Task: estimate the r²SCAN+rVV10 shifted to the HSE06 gap result for C8H9NO6 in Pc, monoclinic.
Answer: refractive index at 589 nm (at 34° from a) 1.49, refractive index at 589 nm (along b) 1.75 and refractive index at 589 nm (at 46° from c) 1.86

Q: What does r²SCAN+rVV10 shifted to the HSE06 gap give for Cs2OsOCl5 in I4mm?
A: The refractive index at 589 nm (across c) is 1.92 and the refractive index at 589 nm (along c) is 1.90.

Q: What does r²SCAN shifted to the HSE06 gap give for Ca5As2OS in Cmc21?
A: The refractive index at 589 nm (along a) is 2.92, the refractive index at 589 nm (along b) is 2.74 and the refractive index at 589 nm (along c) is 2.86.

Q: What does r²SCAN shifted to the HSE06 gap give for BaPt(PO4)2 in C2/m?
A: The refractive index at 589 nm (at 22° from a) is 1.85, the refractive index at 589 nm (along b) is 1.89 and the refractive index at 589 nm (at 17° from c) is 1.93.

Task: estimate the r²SCAN+rVV10 shifted to the HSE06 gap result for AuSeO4 in P-1, triclinic.
Answer: refractive index at 589 nm (at 39° from a) 0.92, refractive index at 589 nm (at 48° from b) 1.94 and refractive index at 589 nm (at 44° from c) 2.20

Q: What does r²SCAN+U+rVV10 shifted to the HSE06 gap give for K2Tl2MnCl6 in C2/m, monoclinic?
A: The refractive index at 589 nm (at 7° from a) is 1.81, the refractive index at 589 nm (along b) is 1.83 and the refractive index at 589 nm (nearly perpendicular to the ab plane) is 1.86.

Task: estimate the r²SCAN+rVV10 shifted to the HSE06 gap result for Ac2CdCl8 in C2/m, monoclinic.
Answer: refractive index at 589 nm (at 31° from c) 1.82, refractive index at 589 nm (at 32° from a) 1.87 and refractive index at 589 nm (along b) 1.91

Q: What does r²SCAN shifted to the HSE06 gap give for RaNpO3 in Imma, orthorhombic?
A: The refractive index at 589 nm (along a) is 2.06, the refractive index at 589 nm (along b) is 2.06 and the refractive index at 589 nm (along c) is 2.07.